Simulation summary

At the HSE06 on r²SCAN geometries level, an In atom (bonded to 5 O; 3.13 Å from the defect) at interstitial H (charge -1; as a hydroxyl; nearest metals In at 2.7 Å, In at 2.7 Å, In at 2.8 Å, In at 3.0 Å and In at 3.1 Å) in amorphous form of In<sub>2</sub>O<sub>3</sub> (remark: such values missed their lab check, which had only other elements; a learned potential made the glass; it may ionize in a larger cell; metals trap two of the electrons, and in HSE06 such forms are almost never as stable as charge +1) shows a quadrupole coupling C_Q of ¹¹⁵In of 163 MHz.
At the LAK on r²SCAN geometries level, an In atom (neighbours O at 2.06, 2.14, 2.22 and 2.28 Å; H at 1.77 Å; nearest metal Zn at 3.04 Å; 1.77 Å from the defect) at an O vacancy holding two H (charge 0; as two H on metals; the missing O was bonded to 3 In and 1 Zn; nearest metals In at 2.1 Å, Zn at 2.1 Å, In at 2.2 Å, In at 2.6 Å and Zn at 2.9 Å) in indium zinc oxide (amorphous, 1 In per 3 Zn) (remark: such values missed their lab check, which had only other elements; a learned potential made the glass) shows a quadrupole coupling C_Q of ¹¹⁵In of -282 MHz and a field-gradient asymmetry η of 0.67.
According to HSE06 on r²SCAN geometries, an In atom (bonded to 5 O; to 6 O without the defect; 3.67 Å from the defect) at interstitial H (charge -1; as a hydroxyl; nearest metals Ga at 2.4 Å, Ga at 2.4 Å, Zn at 2.5 Å, In at 3.1 Å and In at 3.2 Å) in amorphous InGaZnO4 (cooled at 3 K/ps) (remark: such values missed their lab check, which had only other elements; a learned potential made the glass; metals trap two of the electrons, and in HSE06 such forms are almost never as stable as charge +1; includes a lasting rearrangement of the glass) has a quadrupole coupling C_Q of ¹¹⁵In of -105 MHz.
According to HSE06 on r²SCAN geometries, an In atom (bonded to 6 O; to 5 O without the defect; 2.78 Å from the defect) at an O vacancy holding two H (charge +2; as one H on metal and a hydroxyl; the missing O was bonded to 4 In; nearest metals In at 2.0 Å, In at 2.1 Å, In at 2.4 Å, In at 2.6 Å and In at 3.5 Å) in indium zinc oxide (amorphous, 1 In per 1 Zn) (remark: such values missed their lab check, which had only other elements; a learned potential made the glass) has a quadrupole coupling C_Q of ¹¹⁵In of 304 MHz.
According to LAK on r²SCAN geometries, an In atom (with a share of the trapped electrons; neighbours O at 2.10, 2.19, 2.29 and 2.38 Å; nearest metal Ga at 3.05 Å; 4.1 Å from the defect) at interstitial H (charge -1; as a hydroxyl; nearest metals Zn at 2.3 Å, Ga at 2.4 Å, In at 2.6 Å, In at 2.6 Å and In at 2.9 Å) in amorphous In-Ga-Zn oxide (In:Ga:Zn = 10:1:1) (remark: such values missed their lab check, which had only other elements; a learned potential made the glass; it may ionize in a larger cell; metals trap two of the electrons, and in HSE06 such forms are almost never as stable as charge +1; includes a lasting rearrangement of the glass; the sign means little, as η is near 1) has a quadrupole coupling C_Q of ¹¹⁵In of 322 MHz and a field-gradient asymmetry η of 0.94.
According to r²SCAN with semicore states, an In atom (bonded to 6 O at 2.11 to 2.59 Å) in amorphous In-Zn oxide (In:Zn = 5:1) (defect-free, quenched sample 1) (remark: such values missed their lab check, which had only other elements; a learned potential made the glass) has a quadrupole coupling C_Q of ¹¹⁵In of -223 MHz.
At the r2SCAN level, an In atom (bonded to 5 O at 2.09 to 2.56 Å) in amorphous In-Ga-Zn oxide (In:Ga:Zn = 4:2:3) (defect-free, quenched sample 2) (remark: such values missed their lab check, which had only other elements; a learned potential made the glass; the sign means little, as η is near 1) shows a quadrupole coupling C_Q of ¹¹⁵In of 153 MHz and a field-gradient asymmetry η of 0.98.
According to HSE06 on r²SCAN geometries, an In atom (bonded to 5 O; 3.54 Å from the defect) at an O vacancy holding one H (charge -1; as H on metal; the missing O was bonded to 1 In, 1 Ga and 2 Zn; nearest metals In at 1.9 Å, Ga at 1.9 Å, Zn at 2.4 Å, Zn at 2.4 Å and Zn at 3.4 Å) in amorphous 2:1:3 indium-gallium-zinc oxide (remark: such values missed their lab check, which had only other elements; a learned potential made the glass; it may ionize in a larger cell; metals trap two of the electrons, and in HSE06 such forms are almost never as stable as charge +1) has a quadrupole coupling C_Q of ¹¹⁵In of -315 MHz.
According to r2SCAN, an In atom (bonded to 6 O at 2.09 to 2.31 Å) in amorphous 3:1:1 indium-gallium-zinc oxide (defect-free, melt-quenched sample 3) (remark: such values missed their lab check, which had only other elements; a learned potential made the glass) has a quadrupole coupling C_Q of ¹¹⁵In of 83 MHz and a field-gradient asymmetry η of 0.82.
At the r2SCAN level, an In atom (bonded to 5 O; 2.70 Å from the defect) at an O vacancy (charge 0; the missing O was bonded to 3 In and 1 Zn; nearest metals In at 1.7 Å, In at 1.9 Å, Zn at 2.2 Å, In at 2.7 Å and In at 3.5 Å) in amorphous In-Ga-Zn oxide (In:Ga:Zn = 5:1:3) (remark: such values missed their lab check, which had only other elements; a learned potential made the glass) shows a quadrupole coupling C_Q of ¹¹⁵In of 52 MHz and a field-gradient asymmetry η of 0.48.
According to r2SCAN, an In atom (bonded to 5 O; 2.88 Å from the defect) at interstitial H (charge +1; as a hydroxyl; nearest metals Zn at 2.6 Å, In at 2.7 Å, In at 2.7 Å, In at 2.9 Å and Zn at 2.9 Å) in amorphous 5:1:6 indium-gallium-zinc oxide (remark: such values missed their lab check, which had only other elements; a learned potential made the glass) has a quadrupole coupling C_Q of ¹¹⁵In of -218 MHz and a field-gradient asymmetry η of 0.74.
At the HSE06 on r²SCAN geometries level, an In atom (bonded to 7 O; 3.27 Å from the defect) at interstitial H (charge -1; as a hydroxyl; nearest metals Zn at 2.6 Å, In at 2.7 Å, In at 2.8 Å, In at 3.0 Å and Ga at 3.2 Å) in amorphous In-Ga-Zn oxide (In:Ga:Zn = 2:2:1) (remark: such values missed their lab check, which had only other elements; a learned potential made the glass; metals trap two of the electrons, and in HSE06 such forms are almost never as stable as charge +1; includes a lasting rearrangement of the glass) shows a quadrupole coupling C_Q of ¹¹⁵In of 245 MHz.
At the LAK on r²SCAN geometries level, an In atom (bonded to 5 O; 3.77 Å from the defect) at an O vacancy (charge +2; the missing O was bonded to 1 Ga and 2 Zn; nearest metals Zn at 1.9 Å, Zn at 2.1 Å, Ga at 2.6 Å, Ga at 3.1 Å and Zn at 3.2 Å) in amorphous 1:1:2 indium-gallium-zinc oxide (remark: such values missed their lab check, which had only other elements; a learned potential made the glass) shows a quadrupole coupling C_Q of ¹¹⁵In of -216 MHz.
At the r2SCAN level, an In atom (with a share of the trapped electrons; neighbours O at 2.17, 2.17, 2.18 and 2.35 Å; nearest metal Zn at 2.91 Å; 5.68 Å from the defect) at interstitial H (charge -1; as a hydroxyl; nearest metals Ga at 2.3 Å, Zn at 2.4 Å, Zn at 2.7 Å, Zn at 2.8 Å and In at 3.0 Å) in amorphous 1:3:6 indium-gallium-zinc oxide (remark: such values missed their lab check, which had only other elements; a learned potential made the glass; metals trap two of the electrons, and in HSE06 such forms are almost never as stable as charge +1; the sign means little, as η is near 1) shows a quadrupole coupling C_Q of ¹¹⁵In of 175 MHz and a field-gradient asymmetry η of 0.97.
According to r2SCAN, an In atom (with a share of the trapped electrons; neighbours O at 2.13, 2.24, 2.27 and 2.35 Å; nearest metal Zn at 2.73 Å; 3.96 Å from the defect) at interstitial H (charge -1; as a hydroxyl; nearest metals Ga at 2.4 Å, In at 2.7 Å, In at 2.9 Å, Zn at 2.9 Å and In at 3.1 Å) in amorphous 2:1:1 indium-gallium-zinc oxide (remark: such values missed their lab check, which had only other elements; a learned potential made the glass; the structure isn't a minimum in HSE06; it may ionize in a larger cell; metals trap two of the electrons, and in HSE06 such forms are almost never as stable as charge +1; includes a lasting rearrangement of the glass) has a quadrupole coupling C_Q of ¹¹⁵In of -266 MHz and a field-gradient asymmetry η of 0.34.
According to HSE06 on r²SCAN geometries, an In atom (bonded to 6 O at 2.07 to 2.62 Å) in indium gallium oxide (amorphous, 2 In per 1 Ga) (defect-free, melt-quenched sample 1) (remark: such values missed their lab check, which had only other elements; a learned potential made the glass) has a quadrupole coupling C_Q of ¹¹⁵In of 278 MHz.